{"compound": "Fe3Zn4", "space_group": "P6_3/m", "method": "r2SCAN meta-GGA", "net magnetic moment μ [μB per atom]": 1.1}
{"compound": "As4Cd2SiSn", "space_group": "I-4", "method": "r²SCAN+rVV10", "net magnetic moment μ [μB per atom]": 0.0}
{"compound": "Li3BiZn2O6", "space_group": "C2/m", "method": "r2SCAN meta-GGA", "net magnetic moment μ [μB per atom]": 0.0}
{"compound": "MgSO4", "space_group": "Cmcm", "method": "r2SCAN meta-GGA", "net magnetic moment μ [μB per atom]": 0.0}
{"compound": "AgZn2GaSe4", "space_group": "I-42m", "method": "r²SCAN+rVV10", "net magnetic moment μ [μB per atom]": 0.0}
{"compound": "MgRh2Sb", "space_group": "Fm-3m", "method": "r2SCAN meta-GGA", "net magnetic moment μ [μB per atom]": 0.2}
{"compound": "CuLiS2", "space_group": "Cccm", "method": "r2SCAN meta-GGA", "net magnetic moment μ [μB per atom]": 0.0}
{"compound": "Ga4V2O9", "space_group": "C2/m", "method": "r²SCAN+U", "net magnetic moment μ [μB per atom]": 0.0}
{"compound": "GeMoO2", "space_group": "P2/c", "method": "r²SCAN+U", "net magnetic moment μ [μB per atom]": 0.0}
{"compound": "Br2GeSr3", "space_group": "Immm", "method": "r2SCAN meta-GGA", "net magnetic moment μ [μB per atom]": 0.0}
{"compound": "MnTi", "space_group": "Pm-3m", "method": "r2SCAN meta-GGA", "remark": "the magnetic order is undecided", "net magnetic moment μ [μB per atom]": 0.5}
{"compound": "F5InSr", "space_group": "C2/c", "method": "r2SCAN meta-GGA", "net magnetic moment μ [μB per atom]": 0.0}
{"compound": "Ge2LaPdRh", "space_group": "P4/nmm", "method": "r2SCAN meta-GGA", "net magnetic moment μ [μB per atom]": 0.0}
{"compound": "ZnAl2Se2S2", "space_group": "C2", "method": "r2SCAN meta-GGA", "net magnetic moment μ [μB per atom]": 0.0}
{"compound": "ScSbTe3", "space_group": "Pnma", "method": "r2SCAN meta-GGA", "net magnetic moment μ [μB per atom]": 0.0}
{"compound": "O3-NaO2Sc", "method": "r2SCAN meta-GGA", "net magnetic moment μ [μB per atom]": 0.0}
{"compound": "NaCl-type BaS", "method": "r²SCAN+rVV10", "net magnetic moment μ [μB per atom]": 0.0}
{"compound": "CoGd2Sn4", "space_group": "Pnma", "method": "r2SCAN meta-GGA", "remark": "the magnetic order is undecided", "net magnetic moment μ [μB per atom]": 0.0}
{"compound": "CuSbSe", "space_group": "Pnma", "method": "optB86b-vdW", "net magnetic moment μ [μB per atom]": 0.0}
{"compound": "CaInO2Cl", "space_group": "C2/m", "method": "r2SCAN meta-GGA", "net magnetic moment μ [μB per atom]": 0.0}
{"compound": "Cu3Se4Ti", "space_group": "P-43m", "method": "r2SCAN meta-GGA", "net magnetic moment μ [μB per atom]": 0.0}
{"compound": "Li4Pt3Si", "space_group": "R32", "method": "r2SCAN meta-GGA", "net magnetic moment μ [μB per atom]": 0.0}
{"compound": "Al4As4CdS", "space_group": "I-4", "method": "r2SCAN meta-GGA", "net magnetic moment μ [μB per atom]": 0.0}
{"compound": "CuS2", "space_group": "Pnnm", "method": "r²SCAN+rVV10", "net magnetic moment μ [μB per atom]": 0.0}
{"compound": "CaCoN", "space_group": "P4_2/mmc", "method": "r2SCAN meta-GGA", "net magnetic moment μ [μB per atom]": 0.0}
{"compound": "Ni3Ti7", "space_group": "P4/mmm", "method": "r2SCAN meta-GGA", "net magnetic moment μ [μB per atom]": 0.0}
{"compound": "pyrochlore O7Ti2Y2", "method": "r2SCAN meta-GGA", "net magnetic moment μ [μB per atom]": 0.0}
{"compound": "As2CaO6", "space_group": "P-31m", "method": "r2SCAN meta-GGA", "net magnetic moment μ [μB per atom]": 0.0}
{"compound": "BiO3Sc", "space_group": "R3c", "method": "HSE06 hybrid DFT", "net magnetic moment μ [μB per atom]": 0.0}
{"compound": "BiTe", "space_group": "P-3m1", "method": "r²SCAN+rVV10", "net magnetic moment μ [μB per atom]": 0.0}
{"compound": "Br8Cl2Sr5", "space_group": "P4/n", "method": "r2SCAN meta-GGA", "net magnetic moment μ [μB per atom]": 0.0}
{"compound": "V2SiO5", "space_group": "Fddd", "method": "r²SCAN+U", "net magnetic moment μ [μB per atom]": 0.0}